The recoil ejection of SiCl3 from the surface of Si(111), with one H on each top Si atom, then modified (added HCl: 5.2 per nm²) (kick along the outward normal to the group SiCl3 as a whole, which has 1 Si-Si bond to the surface and whose Si lies 1.72 Å below the highest atom, 1.15 nm² cell at 0 K, one trajectory after a recoil of 6.102 eV) was studied in r²SCAN molecular dynamics, where its gain in potential energy (at 185.59 fs) equals 4.47 eV.
A Fe substitutional on Hf in baddeleyite-type HfO2 (net spin 4 μB at charge 0 and 5 μB at charge -1) was studied in HSE (remark: the spin is unsure; the host also self-traps holes; such energies were too low in their lab check), where its vertical photoionization energy (hole release from charge 0) equals 1.93 eV.
a 4-atom Ru cluster on monolayer MoS2 (lowest form found, unreacted with the surface) was studied in r²SCAN+rVV10 (remark: this method missed its lab check), where its binding energy per atom against isolated adatoms (positive if bound) equals 1.10 eV, its energy to detach one atom as an isolated adatom equals 1.90 eV, its energy per atom relative to the bulk metal equals 2.73 eV and its binding energy per atom against free atoms (positive if bound) equals 3.94 eV.
a-InGaZnO (In:Ga:Zn = 1:3:2) with one O atom replaced by N (at an O site originally bonded to Ga at 1.82 Å, Ga at 1.83 Å, Zn at 1.99 Å) was studied in r²SCAN (remark: a learned potential made the glass; not checked against measurements, and a related check on crystals missed; one site in one model), where its transition level above valence band (+1/-1) equals 0.69 eV.
The reaction Hf(HCOO)* + 3 F* → HfF3(HCOO)(g) at the added Hf atom (originally bonded to 6 F) on HfF4(100) with one added HfF4 unit (1.52 nm² cell) was studied in RPBE//r²SCAN+rVV10 (remark: not checked against measurements), where its desorption energy of the etch product equals -0.04 eV.
An O atom (bonded to 1 In and 3 Zn; 2.94 Å from the defect) at an O vacancy holding two H (charge 0; as two H on metals; the missing O was bonded to 2 In, 1 Ga and 1 Zn; nearest metals Zn at 2.0 Å, Ga at 2.4 Å, In at 2.5 Å, In at 2.5 Å and Ga at 3.3 Å) in a-InGaZnO4 at a low density of 4.75 g/cm³ was studied in LAK on r²SCAN geometries (remark: such values missed their lab check; a learned potential made the glass), where its quadrupole coupling C_Q of ¹⁷O equals -1.73 MHz.
the gas-phase reaction IrCl → Ir + Cl was studied in PBE0-D3(BJ) (remark: spin-orbit coupling is treated only roughly), where its Ir-Cl distance to the leaving ligand in the reactant equals 2.146 Å, its total Wiberg-Mayer bond order to the leaving ligand equals 1.13, its relaxed force constant of the bond that breaks equals 291 N/m, its Bader charge on the leaving ligand in the reactant equals -0.35 e and its electronic dissociation energy to unrelaxed fragments equals 344 kJ/mol.
Within r²SCAN on r²SCAN+rVV10 geometries, reacted F2 (split into 2 × F (on Si)) on H:Si0.5Ge0.5(100)-(2×1) with both atoms of every dimer singly H-terminated (coverage 0.82 per nm²) (remark: one random arrangement of the alloy; other products may be lower) is found to have a shift of the vacuum level by the adsorbate (relative to the adsorbate-free surface) of 0.20 eV.